First-principles data

1. amorphous In-Ga-Zn-O (In:Ga:Zn = 1:4:1), O atom (bonded to 1 In, 1 Ga and 2 Zn; 3.90 Å from the defect) at an O vacancy (charge 0; the missing O was bonded to 1 In, 1 Ga and 1 Zn; nearest metals Ga at 1.5 Å, In at 1.8 Å, Zn at 2.5 Å, Ga at 3.3 Å and Ga at 3.5 Å): HSE06 on r2SCAN geometries (remark: such values missed their lab check; a learned potential made the glass) ¹⁷O quadrupolar coupling constant C_Q -2.68 MHz
2. borophosphosilicate glass with three B and two P to 14 Si (modelled as Si28B6P4O75), reaction P-O + H2S → P-SH + H-O of one molecule with one P-O bond, at one 1.57 Å bond picked for a low transition state and for a low product, with the attacked P bonded to 4 O, and the leaving O to 1 P and 1 Si at an angle of 151° to the bond: r2SCAN on r2SCAN+rVV10 geometries (remark: not checked against measurements; the glass is a bond-switching model) encounter complex energy relative to the infinitely separated molecule and glass 0.00 eV
3. indium gallium oxide (amorphous, 2 In per 1 Ga), Ga atom (neighbours O at 1.88, 1.91, 1.96 and 2.21 Å; H at 1.56 Å; nearest metal Ga at 2.79 Å; 1.56 Å from the defect) at interstitial H (charge -1; as H on metal; nearest metals Ga at 1.6 Å, In at 2.1 Å, Ga at 3.0 Å, Ga at 3.1 Å and Ga at 3.4 Å): HSE06 on r2SCAN geometries (remark: such values missed their lab check; a learned potential made the glass; usually not the lowest form at this charge) ⁷¹Ga quadrupolar coupling constant C_Q 12.9 MHz, asymmetry parameter of the nuclear quadrupole interaction 0.69
4. gas-phase abstraction Ru(CH2CHCH2)2(cod) + CH3 → Ru(cyclo[CH2CH2CHCHCH2CHCHCH])(CH2CHCH2)2 + CH4, cod: 1,5-cyclooctadiene: ωB97X-D3(BJ) C–H bond distance (reacting bond, first reactant) 1.11 angstrom, MBO of the reacting C–H bond in reactant 1 0.94, Ru Hirshfeld charge (first reactant) 0.40 e, Hirshfeld charge q(C) at the first reactant's reaction site -0.08 e
5. H<sub>3</sub>O⁺-mediated Sc–N bond hydrolysis in Sc(OH)F(H<sub>2</sub>O)–NHSc(OH)<sub>2</sub>(H<sub>2</sub>O) (ScN cluster model) in aqueous solution, 3 further explicit waters, etchant at 1 mol/L, hydrolysis: LC-ωPBE-D3(BJ)/SMD//B3LYP-D4 (remark: this method missed its lab check; the change with temperature is unreliable; the metal has fewer neighbors than in many solids, so may react far more easily than its film; the metal may hold too few waters; ωB97M-V's barriers on metals are below measured ones; forms with a further bridge, which can be much lower, were left out) decadic logarithm of the Eyring–Polanyi rate per bond in s⁻¹ at 80 °C with etchant at 1 mol dm⁻³ 4.5, decadic logarithm of the Eyring–Polanyi rate per bond in s⁻¹ at 160 °C with etchant at 1 mol dm⁻³ 5.9
6. indium gallium oxide (amorphous, 1 In per 5 Ga), O atom (bonded to 3 Ga at 1.88 to 2.07 Å), defect-free, quenched sample 3: HSE06 on r2SCAN geometries (remark: such values missed their lab check; a learned potential made the glass) ¹⁷O quadrupolar coupling constant C_Q 5.58 MHz
7. amorphous Ru35W65, melt-quenched: PBEsol (remark: one sample is partly crystalline; a learned potential made the glass) density (ρ) 17.0 g/cm³
8. Al-doped, O-deficient tetragonal Hf<sub>0.5</sub>Zr<sub>0.5</sub>O<sub>2</sub> (P42/nmc) with Al on 6.25% of cation sites and compensating vacancies on 1.56% of O sites, clamped to the polar phase's (001) plane at +1% biaxial strain, in its own lowest orientation, one quasi-random Hf15Zr15Al2O63 cell: r2SCAN+rVV10 (remark: the tetragonal cell is distorted, and is tetragonal only on average) mean Al bond length 1.814 angstrom
9. β-Si<sub>3</sub>N<sub>4</sub>, carbon-carbon pair (C<sub>Si</sub>–C<sub>Si</sub>), net spin 1 μB at charge -1 and 0 μB at charge -2, in a metastable form at charge -1: r2SCAN (remark: one charge is never the lowest (negative U); from an extrapolated curve; such barriers missed their lab check, and real ones can be far lower) Marcus-theory energy barrier to hole capture, initial charge -2 0.09 eV
10. reaction MoF<sub>6</sub>(g) + 4 SiH<sub>3</sub>N(CH<sub>3</sub>)<sub>2</sub>(g) → MoSi<sub>2</sub>(s) + 2 SiHF<sub>3</sub>(g) + 4 HN(CH<sub>3</sub>)<sub>2</sub>(g) + 3 H<sub>2</sub>(g): r2SCAN+rVV10//rev-vdW-DF2 (remark: this method missed its lab check, putting depositions too far uphill) reaction energy (electronic) -7.57 eV, ΔG at 200 °C with each gas at 1 bar -9.57 eV, ΔG at 300 °C with each gas at 1 bar -10.02 eV, ΔG at 400 °C with each gas at 1 bar -10.46 eV
11. cubic Mo (Im-3m, No. 229), cleavage through a sheet of Al on Mo sites in the (100) plane, 2.52 Al per nm² or 1 per 4 primitive cells of the plane, neutral cell, cut between atomic planes 1.58 Å apart: PBEsol on rescaled r2SCAN geometries (remark: the same calculation in r2SCAN missed its lab check; may be of another magnetic state) E<sub>seg</sub> per Al atom (bulk → relaxed cleavage surface, negative values weaken cohesion) -1.34 eV, relative change in relaxed work of separation with respect to the pure crystal -7.7 %
12. cubic CaF<sub>2</sub> (Fm-3m, No. 225), vacant calcium site (Va<sub>Ca</sub>), net spin 1 μB at charge +1 and 0 μB at charge 0: DD-r2SCAN ΔQ (+1/0) 5.74 amu^½ Å, largest single-atom relaxation between charge states +1 and 0 1.06 angstrom
13. B(CH<sub>3</sub>)<sub>3</sub> + CH<sub>3</sub>CH<sub>2</sub>OH → B(CH<sub>3</sub>)<sub>2</sub>(OCH<sub>2</sub>CH<sub>3</sub>) + CH<sub>4</sub> (gas-phase protonolysis): r2SCAN-D4//ωB97X-D3(BJ) ΔH of reaction at 298 K -144.9 kJ mol⁻¹
14. non-crystalline HfAl<sub>2</sub>O<sub>5</sub>, reaction Al-O + H2 → Al-H + H-O of one molecule with one Al-O bond, at one 1.8 Å bond picked for a low transition state, with the attacked Al bonded to 4 O, and the leaving O to 3 Al at angles of 120° and 131° to the bond, before the molecule comes: r2SCAN+rVV10 (remark: a learned potential made the glass) atoms-in-molecules (AIM) charge on the Al undergoing attack 2.50 e, QTAIM charge of the leaving O atom -1.67 e
15. gaseous Si2H5, name: disilanyl radical: binary-encounter-Bethe (BEB) theory on Hartree-Fock orbitals with an ωB97M-V threshold (remark: this method missed its lab check) peak total electron-impact ionisation cross-section 8.91 Å²
16. sapphire (Al<sub>2</sub>O<sub>3</sub>), hafnium-gallium pair (Hf<sub>Al</sub>–Ga<sub>Al</sub>), charge -1, atom: Ga with 3 O at 1.93 Å, part of the defect: PBEsol ΔSCF on r2SCAN geometries (remark: such values missed their lab check, which had only other elements) Ga 2p BE shift referenced to the gallium-on-aluminum defect with charge 0 -2.05 eV
17. OH-terminated α-cristobalite SiO<sub>2</sub>(101) with 4.9 single Si-OH groups per nm², band of the C-C stretch of CH bonded to two C and Ru (the lower in wavenumber of 2 such; one mode per cell) at the reacting site before the step O-Ru(C5H5)* + HCOOH → O-Ru(O2CH)* + CpH (earlier: RuCp2 binds at O-H and loses Cp as CpH), 1.6 nm² cell: rev-vdW-DF2 (remark: such values missed their lab check in r2SCAN+rVV10) harmonic wavenumber 1095 cm^-1
18. cubic Cu (Fm-3m, No. 225), in tension along [211], other stresses relaxed: RPBE (remark: not checked against measurements; in r2SCAN an instability sets in before the peak) ε<sub>eng</sub> at peak tensile stress 20 %
19. the gas-phase dissociation ZrPh(OMe)3 → Zr(OMe)3 + Ph: PBE0-D3(BJ)//ωB97X-D3(BJ) (remark: not checked against measurements) ΔE<sub>diss</sub>(0 K) 3.40 eV
20. initially unpassivated ZrN(100) with oxygen adsorbed to an areal density of 28.6 atoms/nm², 0.84 nm² cell: r2SCAN+rVV10 (remark: a rebuilt layer, which a real surface needn't reach; its electronic state is in doubt; the slab may be too thin) work function Φ 4.95 eV, change in work function from the unmodified surface 2.67 eV
21. the reaction SiCl2N(CH3)2* → SiClN(CH3)2* + Cl* on Si-terminated Mo5Si3(110): optB88-vdW//rev-vdW-DF2 (remark: not checked against measurements) ΔE of reaction with adsorbates at infinite separation -0.49 eV
22. attack of OH⁻, accompanied by N(CH<sub>3</sub>)<sub>4</sub>⁺, that cleaves the Ge–Si bond of GeH<sub>2</sub>(OH)-SiH<sub>3</sub> (a molecular model of SiGe) in water, 3 further explicit waters, etchant at 1 mol/L, its parts already together, associative path: r2SCAN-D4/SMD//B3LYP-D4 (remark: this method missed its lab check; the change with temperature is unreliable; ωB97M-V's barriers for Ge and SiGe are far above those from measured etch rates) log₁₀(k<sub>TST</sub>/s⁻¹) per bond (80 °C, [preassociated etchant] = 1 M) -2.0
23. alpha-Ti (P6<sub>3</sub>/mmc, No. 194), vacancy-mediated platinum diffusion on the titanium sublattice, path: the lowest for long-range travel within one plane: r2SCAN (remark: a rival form or path lies close; the same calculation in PBEsol missed its lab check) pressure derivative of the migration barrier, dE_m/dP -0.1 Å3, dE_m/dε for in-plane biaxial strain, (001) plane (ε > 0 in tension) -37 meV/%, lower limit over orientations of the slope of hopping barrier versus tensile strain, uniaxial loading along [100] -38 meV/%, maximum strain derivative of the migration barrier over orientations, uniaxial stress along [100] (tensile strain positive) 41 meV/%
24. the gas-phase ligand exchange SiH2I2 + Al(N(CH3)2)3 → SiHI2N(CH3)2 + AlH(N(CH3)2)2: transition-state theory with Eckart tunneling on PBE0-D3(BJ)//ωB97X-D3(BJ) (remark: not checked against measurements; part of the path wasn't followed, so the barrier may be higher; a far lower saddle may exist; overstated, as the saddle lies below the reactants) log₁₀[k<sub>∞</sub>(100 °C)/(cm³ molec⁻¹ s⁻¹)] -14.0, log₁₀[k<sub>∞</sub>(200 °C)/(cm³ molec⁻¹ s⁻¹)] -14.4, log₁₀[k<sub>∞</sub>(300 °C)/(cm³ molec⁻¹ s⁻¹)] -14.6, log₁₀[k<sub>∞</sub>(400 °C)/(cm³ molec⁻¹ s⁻¹)] -14.8
25. trigonal V<sub>2</sub>N (P-31m, No. 162), diffusion of interstitial titanium: r2SCAN Bader charge of Ti in the lowest-energy configuration 1.32 e, μ(Ti) in the lowest-energy state 0 μ_B, relaxation volume in the lowest-energy state 15.6 Å3, shortest Ti–N interatomic distance in the most stable configuration 2.02 angstrom
26. hexagonal La2O3 (P-3m1), F on O's site next to Ge on La's site, charge +1, spin 1/2, on the O site with 6 La at a mean 2.73 Å, about Cs symmetry, nucleus: La with 7 O at 2.34 to 2.70 Å, 3.48 Å from the atom with the most spin: HSE06 (remark: this charge is never the stable one) spin-up minus spin-down electron count in the atom's Voronoi cell 0.004 electrons, integrated d spin density inside the atomic PAW sphere 0.002 electrons, f component of the site's PAW-sphere spin magnetisation 0.001 electrons
27. Ir(hfac)(CO)<sub>2</sub>* → Ir(CF<sub>3</sub>C(O)CC(CF<sub>3</sub>)O)(CO)<sub>2</sub>* + H* on Ir(211) + 7.7 CO/nm², 1.82 nm² cell, hfac: hexafluoroacetylacetonate: rev-vdW-DF2 (remark: this method missed its lab check on clean surfaces' barriers; it may split as it lands) reaction barrier measured from the adsorbed reactant 1.50 eV
28. OsAl (Pm-3m), Br trapped at a vacancy of Os, Br next to 8 Al and 6 Os, including the vacancy's formation, Br taken from Br2 gas, removed Os referred to the pure element: RPBE on rescaled r2SCAN geometries (remark: not checked against measurements) E<sub>sol</sub> (no ZPE) 3.78 eV, dissolution energy with r2SCAN zero-point correction 3.79 eV
29. hexagonal Ru (P6<sub>3</sub>/mmc, No. 194), solute Co on the (0001) surface, unreconstructed, with the A step (close-packed, with a square microfacet), on the vicinal (01-19) surface with terraces 10.5 Å wide on average, between A and B steps in turn, one Co per 8.1 Å of step, with Co as an adatom on the terrace, in an hcp hollow: LDA on rescaled PBEsol geometries local magnetic moment on Co 1.3 μ_B
30. cubic MgO (Fm-3m, No. 225), rhodium on the magnesium site (Rh<sub>Mg</sub>), charge 0, spin 1/2, about D4h symmetry, nucleus: Mg with 6 O at 2.09 to 2.10 Å, 4.22 Å from the atom with the most spin, mean of 4 alike: HSE06 magnesium-25 quadrupole coupling constant eQV_zz/h 1.14 MHz, nuclear quadrupole coupling asymmetry η 0.14, spin-up minus spin-down electron count in the atom's Voronoi cell 0.001 electrons
31. amorphous Y<sub>2</sub>Si<sub>2</sub>O<sub>7</sub> with one added Mo atom, charge +3, Fermi level at mid-gap, mean over cells' lowest sites: DD-PBE0 on r2SCAN geometries (remark: not checked against measurements; a learned potential made the glass) solution energy relative to a free Mo atom -4.02 eV
32. transition state 2 for aqueous-phase rupture of the Ge–Si bond by F⁻ in a GeH<sub>2</sub>F-SiH<sub>3</sub> cluster representing SiGe, 3 further explicit waters, etchant at 1 mol/L, direct path with no adduct; at this point: H transfer: B3LYP-D4/C-PCM internuclear distance of the scissile Ge–Si bond to the leaving group 4.386 angstrom, imaginary frequency magnitude 1007 cm^-1